Calculations on an O vacancy with added Cl near the interface of amorphous Al2O3 on bixbyite In2O3(001) (4.7 Å into the bixbyite In2O3 from interface 1) with DFT-HSE06 (remark: one site in one model; shallow levels aren't counted) yield an equilibrium charge state at any Fermi energy within the band gap of bixbyite-phase In2O3 of 1 e.